PET-OMat-S (machine-learned potential) gives the (11-20) face of La2AsBi (space group R-3m, No. 166) (8.9 Å film) a surface energy of 0.85 J/m2.
DFT (PBEsol) predicts that the (010) surface of TlCNS (space group Pbcm) (6.7 Å film) has a surface energy of 0.14 J/m2.
DFT (PBEsol) gives the (010) face of Cd2ZnSeTe2 (space group Cm, No. 8) (8.8 Å film) a surface energy of 0.30 J/m2.
r2SCAN meta-GGA gives the (100) face of WCo2Pt (space group I-4m2, No. 119) (7.3 Å film) a surface energy of 2.88 J/m2.
HSE06 hybrid DFT gives the (110) face of Sr2PdAg (space group Fm-3m, No. 225) (10.6 Å film) (remark: doubtful: it includes the strain energy of another functional's geometry) a surface energy of 0.48 J/m2.
SevenNet-0 (machine-learned potential) gives the (10-10) surface of Mg2Ir3Sb (space group P-3m1) (11.5 Å film) a surface energy of 1.60 J/m2.
r2SCAN meta-GGA gives the (100) face of ScPtAg (space group P4/nmm, No. 129) (8.7 Å film) a surface energy of 1.59 J/m2.
DFT (PBEsol) gives the (001) face of BaTiS4 (space group C2/c, No. 15) (11.1 Å film) a surface energy of 0.31 J/m2.
r2SCAN+SOC gives the (11-20) face of IrF3 (space group R-3c, No. 167) (9.9 Å film) (remark: doubtful: it includes the strain energy of another functional's geometry) a surface energy of 1.35 J/m2.
HSE06 hybrid DFT gives the (11-20) face of SrRhO6I (space group P312, No. 149) (5.2 Å film) a surface energy of 0.98 J/m2.
AM05 gives the (001) face of HfTiSi (space group P4/nmm, No. 129) (14.5 Å film) (remark: doubtful: it includes the strain energy of another functional's geometry) a surface energy of 2.16 J/m2.
DFT (PBEsol) predicts that the (001) face of Ti2Sn (space group Pnma, No. 62) (8.6 Å film) has a surface energy of 1.93 J/m2.
DFT (PBEsol) predicts that the (11-20) face of Cr4AlGeC2 (space group P-6m2, No. 187) (5.7 Å film) has a surface energy of 2.66 J/m2.
HSE06 hybrid DFT predicts that the (100) face of Y2ScRh3 (space group Cmmm, No. 65) (9.4 Å film) (remark: doubtful: it includes the strain energy of another functional's geometry) has a surface energy of 1.48 J/m2.
HSE06 hybrid DFT predicts that the (001) face of CaMgGe (space group Pnma, No. 62) (4.1 Å film) has a surface energy of 0.75 J/m2.
PET-OMAD-S (machine-learned potential) gives the (100) surface of Hf2Ir (space group I4/mmm) (4.9 Å film) a surface energy of 2.61 J/m2.
r2SCAN meta-GGA gives the (10-10) surface of La3RhNi2Sn3 (space group P-62m) (12.8 Å film) a surface energy of 1.14 J/m2.
HISS predicts that the (110) face of Pd2Au2Al (space group I4/mmm, No. 139) (8.2 Å film) (remark: doubtful: it includes the strain energy of another functional's geometry) has a surface energy of 1.23 J/m2.
PET-OMat-S (machine-learned potential) gives the (010) face of Ga2BP3 (space group Cm, No. 8) (5.4 Å film) a surface energy of 0.83 J/m2.
PET-MAD-S 1.6 (machine-learned potential) gives the (0001) face of Mo3InS3 (space group P6_3/m, No. 176) (11.1 Å film) a surface energy of 1.06 J/m2.
DFT (PBEsol) gives the (001) surface of TiPd4Ni3Ge4 (space group P-42m) (6.4 Å film) a surface energy of 0.92 J/m2.
HSE06 hybrid DFT gives the (001) face of ZrGa2Al3 (space group C2/c, No. 15) (11.7 Å film) (remark: doubtful: it includes the strain energy of another functional's geometry) a surface energy of 0.81 J/m2.
DFT-LDA gives the (10-11) surface of CaZrO3 (space group R-3) (9.2 Å film) (remark: doubtful: it includes the strain energy of another functional's geometry) a surface energy of 1.43 J/m2.
SevenNet-0 (machine-learned potential) gives the (100) surface of CuBiSF2 (space group Cmcm) (3.8 Å film) a surface energy of 0.16 J/m2.